At the r2SCAN ΔSCF on r2SCAN+rVV10 geometries level, a surface Zr atom (bonded to 6 O, and to O of the adsorbate; 1.3 Å below the adsorbate-free surface's top heavy atom) beside the adsorbed product of the step O-Hf(NEtMe)3* + H2O → O-Hf(NEtMe)2(OH)* + HNEtMe (earlier: Hf(NEtMe)4 binds at O-H and loses NEtMe as HNEtMe) on monoclinic ZrO2(-111) hydroxylated to 4.5 bridged OH groups/nm² (surface coverage 0.75 nm⁻²) (remark: its lab check passed, but had no case like this; the product may have lower forms; less sure for a transition metal in a compound) shows an initial-state Zr 3d5/2 chemical shift referenced to the substrate signal of 0.19 eV.

According to r2SCAN ΔSCF on r2SCAN+rVV10 geometries, a Zr atom (bonded to 4 N, and to As of the surface) of intact adsorbed Zr(NMe2)4 on bare GaAs(110) surface (surface coverage 0.74 nm⁻²) (remark: not checked against measurements; less sure for a transition metal in a compound) has an initial-state part of the Zr 3d5/2 shift (relative to Zr bonded to 4 N in gaseous Zr(NMe2)4) of 2.34 eV.